Computed values

r2SCAN+rVV10 predicts that CH3N4NaO2 [P21/c] has an incompressibility of 31 GPa.
r2SCAN meta-GGA gives CuLa2 [Cmcm] a formation energy of -0.04 eV/atom.
r2SCAN+U gives Ba3Cr2NpO9 [P-3m1] an E(VB) − E(VB−1) in the spin channel of the valence-band maximum of 0.00 eV.
HSE06 hybrid DFT predicts that Mn2O9ScSr3 [P-3m1] has a calculated band gap in one spin channel of 3.18 eV.
r2SCAN+U+rVV10 predicts that Br2Cl2CrRb2 [Cmce] has a main component V_zz of the EFG tensor at Rb of 0.033 ×10²¹ V/m², an asymmetry parameter of the electric field gradient at Rb of 0.24, an absolute value of eQV_zz/h at the rubidium nucleus of 0.106 MHz, a highest-frequency Rb NQR line of 0.053 MHz, a main component V_zz of the EFG tensor at Cr of -5.08 ×10²¹ V/m² and an asymmetry parameter of the electric field gradient at Cr of 0.21.
r2SCAN+U+rVV10 shifted to the HSE06 gap gives Cl4FK2Ti [P4/mmm] an ordinary index n_o at 589 nm (E ⊥ c) of 1.70 and a RI at 589 nm (along c) of 1.60.
r2SCAN meta-GGA gives Fe3Si5Tm2 [P4/mnc] an avg. Bader charge (Tm) of 1.55 e, an avg. Bader charge (Fe) of -0.45 e and an avg. Bader charge (Si) of -0.35 e.
r2SCAN meta-GGA predicts that CoTi8V2 [C2/m] has a shortest Ti–Co bond length of 2.50 Å and a shortest Ti–V bond length of 2.62 Å.